An O atom (bonded to 1 In, 1 Ga and 2 Zn; 3.83 Å from the defect) at interstitial H (charge -1; as H on metal; nearest metals Ga at 1.8 Å, In at 2.0 Å, Zn at 2.3 Å, Ga at 2.9 Å and In at 3.2 Å) in amorphous InGaZnO$_{4}$ was studied in r2SCAN (remark: not checked against measurements; a learned potential made the glass; usually not the lowest form at this charge; includes a lasting rearrangement of the glass; without the cell's charged background, about 0.2 eV higher per unit of positive charge; with the core hole its sign may differ), where its initial-state chemical shift of the O 1s binding energy from its mean in the defect-free film equals 0.51 eV and its defect-induced initial-state shift in the O 1s binding energy of the same atom equals -0.04 eV.
Within r2SCAN, an O atom (bonded to 2 In and 2 Zn; 3.14 Å from the defect) at an O vacancy holding two H (charge 0; as two H on metals; the missing O was bonded to 4 In; nearest metals In at 1.9 Å, In at 2.2 Å, In at 2.4 Å, In at 2.4 Å and Ga at 3.4 Å) in non-crystalline In–Ga–Zn oxide with [In]:[Ga]:[Zn] = 3:1:2 (remark: not checked against measurements; a learned potential made the glass; with the core hole its sign may differ) is found to have an initial-state chemical shift of the O 1s binding energy from its mean in the defect-free film of 0.10 eV and a defect-induced initial-state shift in the O 1s binding energy of the same atom of -0.12 eV.
An O atom (bonded to 1 In, 1 Ga and 2 Zn; 2.96 Å from the defect) at an O vacancy holding one H (charge +1; as H on metal; the missing O was bonded to 3 In; nearest metals In at 2.1 Å, In at 2.2 Å, In at 2.4 Å, In at 3.1 Å and In at 3.2 Å) in non-crystalline In–Ga–Zn oxide with [In]:[Ga]:[Zn] = 4:2:3 was studied in r2SCAN (remark: not checked against measurements; a learned potential made the glass; without the cell's charged background, about 0.2 eV higher per unit of positive charge; with the core hole its sign may differ), where its initial-state chemical shift of the O 1s binding energy from its mean in the defect-free film equals -0.01 eV and its defect-induced initial-state shift in the O 1s binding energy of the same atom equals 0.14 eV.
Within r2SCAN, an O atom (bonded to 4 In; 2.71 Å from the defect) at an O vacancy holding two H (charge 0; as two H on metals; the missing O was bonded to 3 In and 1 Zn; nearest metals In at 2.1 Å, In at 2.1 Å, In at 2.1 Å, In at 3.3 Å and In at 3.8 Å) in non-crystalline In–Ga–Zn oxide with [In]:[Ga]:[Zn] = 4:1:1 (remark: not checked against measurements; a learned potential made the glass; includes a lasting rearrangement of the glass; with the core hole its sign may differ) is found to have an initial-state chemical shift of the O 1s binding energy from its mean in the defect-free film of -0.10 eV and a defect-induced initial-state shift in the O 1s binding energy of the same atom of -0.55 eV.